Calculations on HF adsorbed on Rh(100) with rev-vdW-DF2 yield a ZPE change on adsorption of 0.01 eV, a q_Bader(ads) of -0.09 e, an adsorption-induced work function shift Δφ for a surface area of 1.16 nm² per adsorbate of 0.34 eV and a harmonic ν_max of the adsorbate of 3455 cm⁻¹. Calculations on CH3CH(CH3)NH2 on the (001) face of Al/Cu-terminated η2-CuAl in the b < c < a setting with rev-vdW-DF2 yield a ZPE change on adsorption of 0.06 eV, a q_Bader(ads) of -0.11 e, an adsorption-induced work function shift Δφ for a surface area of 1.23 nm² per adsorbate of -0.79 eV and a harmonic ν_max of the adsorbate of 3337 cm⁻¹.